A germanium-on-silicon substitution (next to 8 Fe and 2 Si) in Fe5Si3 (#140) (substituted fraction x = 1/12) was studied in DFT-r2SCAN, where its density of states within about 0.4 eV of the Fermi level equals 0.536 states/eV per atom, its spin polarisation near the Fermi level equals -55.23 %, its net spin moment of the cell equals 38.83 μB and its largest spin moment on one atom equals 2.203 μB.